## NpRu2Si2 [I4/mmm], (100) surface, 6.2 Å film
DFT-LDA results
surface energy per unit area: 2.49 J/m^2

## Li3UO4 [I4/mmm], (100) surface, 6.7 Å film
PBEsol+U results
surface energy per unit area: 0.74 J/m^2

## InAlN2 [Pna21], (010) surface, 13.3 Å film
PET-OMAD-S (machine-learned potential) results
surface energy per unit area: 1.83 J/m^2

## LaCo₂AsN(100) surface [Cmcm], thickness t = 3.7 Å
WC results
remark: doubtful: it includes the strain energy of another functional's geometry
surface energy per unit area: 1.56 J/m^2

## ScGeTe(100) surface [P4/nmm], thickness t = 13.4 Å
AM05 results
remark: doubtful: it includes the strain energy of another functional's geometry
surface energy per unit area: 1.05 J/m^2

## Ni₂Cu(001) surface [C2/c], thickness t = 8.1 Å
MACE-MPA-0 (machine-learned potential) results
surface energy per unit area: 1.81 J/m^2

## AuAgIn(110) surface [I4mm], thickness t = 7.6 Å
r2SCAN+SOC results
remark: doubtful: it includes the strain energy of another functional's geometry
surface energy per unit area: 0.53 J/m^2

## KCuS(001) surface [Pnma], thickness t = 6.2 Å
r2SCAN meta-GGA results
surface energy per unit area: 0.22 J/m^2

## CoPt(001) surface [P4/nmm], thickness t = 7.2 Å
HSE06 hybrid DFT results
remark: doubtful: it includes the strain energy of another functional's geometry
surface energy per unit area: 1.14 J/m^2

## La₂PtAl(11-20) surface [R3m], thickness t = 9.1 Å
DFT (PBEsol) results
surface energy per unit area: 1.17 J/m^2

## monoclinic wolframite-type cupric tungstate(001) surface, thickness t = 7.5 Å
DFT (PBEsol) results
remark: not the ground state
surface energy per unit area: 0.92 J/m^2

## Sc₃BiS₆(010) surface [P2₁/m], thickness t = 5.6 Å
HSE06 hybrid DFT results
surface energy per unit area: 0.72 J/m^2